Task: estimate the DFT-PBEsol result for GdGa3O6 [R3].
Answer: calculated energy band gap 2.7 eV

Q: What does HSEsol give for rhombohedral barium carbonate [R3m] ((0001) in-plane biaxial strain of +1%)?
A: The calculated energy band gap is 6.4 eV.

Task: estimate the DFT-HSE06 result for In2Al3As2Sb3 [R3m] (-1.5% biaxial strain in the (0001) plane).
Answer: calculated energy band gap 1.0 eV

Task: estimate the HSEsol result for monoclinic PbSnS3 [C2/m].
Answer: calculated energy band gap 1.1 eV
In the lab, PbSnS3 (orthorhombic, Pnma) shows a band gap of 1.05 eV.

Q: What does DFT-r2SCAN give for trigonal Nb4Ti3Mo2 [P-3m1] (at the lattice parameters of Nb4W3Mo2)?
A: The calculated energy band gap is 0.0 eV.

Task: estimate the HISS result for monoclinic Fr6H2BrCl3 [Cm] ((100) in-plane biaxial strain of -1.5%).
Answer: calculated energy band gap 4.0 eV

Q: What does DFT-HSE06 give for Ta2FeCoPt4 [Cmmm] (on the lattice of Ta2FeCoNi4) (remark: doubtful: it relaxed to a cell whose proportions differ from the given one's by over 8%)?
A: The calculated energy band gap is 0.0 eV.

Task: estimate the WC result for cuprite (cuprous oxide).
Answer: calculated energy band gap 0.5 eV
In the lab, Cu2O (Pn-3m) shows a band gap of 2.1 eV (direct).

Q: What does DFT-r2SCAN give for cubic barium telluride [Pm-3m]?
A: The calculated energy band gap is 1.2 eV.

Task: estimate the PBE0-1/3+SOC result for orthorhombic K2PtS2 [Cmc2_1].
Answer: calculated energy band gap 3.8 eV

Q: What does DFT-PBEsol give for InAlO3 [R3m] (at 3 GPa)?
A: The calculated energy band gap is 2.2 eV.

Q: What does SG4 give for trigonal MgHg5Se4Te2 [P3m1]?
A: The calculated energy band gap is 0.0 eV.

Q: What does DFT (LDA) give for trigonal GeSb4Se7 [P-3m1] (+4.5% shear, axes [1-100] and [0001]) (remark: doubtful: the k-points may have missed a band edge, or a crossing of bands)?
A: The calculated energy band gap is 0.3 eV.

Q: What does DD-r²SCANH give for Li2S [Pnma]?
A: The calculated energy band gap is 6.0 eV.

Q: What does TASK give for orthorhombic Cd3ZnTe4 [Pmm2]?
A: The calculated energy band gap is 2.0 eV.

Q: What does DFT-HSE06 give for monoclinic Cd3Zn3S2Te4 [Cm] ((001) in-plane biaxial strain of +1.5%)?
A: The calculated energy band gap is 1.1 eV.

Q: What does revM06 give for orthorhombic Ba3SrSbBr5 [Imm2]?
A: The calculated energy band gap is 3.2 eV.

Task: estimate the HISS result for orthorhombic W2RhNi [Pmm2].
Answer: calculated energy band gap 0.0 eV

Q: What does DFT-PBEsol give for rhombohedral Pt4Pd [R-3m]?
A: The calculated energy band gap is 0.0 eV.

Q: What does DFT-HSE06 give for monoclinic PtAgCu2 [P2/m]?
A: The calculated energy band gap is 0.0 eV.

Task: estimate the PBE0-1/3 result for TiSi2C3 [Imm2].
Answer: calculated energy band gap 3.1 eV

Q: What does MS-PBEl give for tetragonal Zr2N [P4_2/mnm]?
A: The calculated energy band gap is 0.0 eV.

Task: estimate the rVV10 result for monoclinic YHTeSe [Pm].
Answer: calculated energy band gap 0.8 eV

Q: What does DFT-HSE06 give for hexagonal NaGeP [P6_3mc]?
A: The calculated energy band gap is 1.1 eV.

Task: estimate the RS-DDH result for rhombohedral Rb2BrI [R-3m].
Answer: calculated energy band gap 6.2 eV

Q: What does SG4 give for tetragonal Y3Pd2Ga [P4/mmm]?
A: The calculated energy band gap is 0.0 eV.

Q: What does DFT-HSE06 give for rhombohedral lithium gallate [R-3m]?
A: The calculated energy band gap is 4.4 eV.
As measured, LiGaO2 (orthorhombic, Pna21) has a band gap of 5.6 eV.

Task: estimate the DFT-r2SCAN result for Ga3As2Sb [Cmc21].
Answer: calculated energy band gap 0.4 eV

Task: estimate the DFT-HSE06 result for orthorhombic Au6AgPd [Cmmm] (at the lattice parameters of Au6LiAg).
Answer: calculated energy band gap 0.0 eV

Q: What does DFT-r2SCAN give for trigonal MgZn2S3 [P3m1] (at the lattice parameters of MgZn2Se3)?
A: The calculated energy band gap is 2.3 eV.

Task: estimate the rev-vdW-DF2 result for rhombohedral HfGeS2 [R-3m] (at the lattice parameters of HfSnS2).
Answer: calculated energy band gap 0.0 eV

Q: What does DFT-HSE06 give for ZrO2 [P42/nmc] (-1% biaxial strain in the (100) plane)?
A: The calculated energy band gap is 5.7 eV.
In experiments on unstrained ZrO2 (tetragonal, P42/nmc), the band gap is 5.8 eV.